Calculated properties

Compound; Symmetry; Method; Lattice thermal conductivity along the a axis at 300 K from the Boltzmann transport equation with r2SCAN [W/m-K]; Lattice contribution to the thermal conductivity along b at 300 K (Boltzmann transport, r2SCAN meta-GGA) [W/m-K]; c-axis κ_lat at 300 K from first-principles Boltzmann transport (r²SCAN) [W/m-K]; κ-weighted median phonon MFP (r2SCAN, BTE, 300 K) [nm]; Mean κ_lat at 300 K with no phonon–isotope scattering (r2SCAN phonon BTE) [W/m-K]; τ_4ph⁻¹/τ_tot⁻¹ for heat-carrying modes (r2SCAN-BTE, T = 300 K) [%]; experimental value
alpha-vanadia; Pmmn; r2SCAN+rVV10; 10.85; 6.11; 3.68; 14.2; 6.89; 13.8; thermal conductivity = 4.4 W/(m K) (298 K)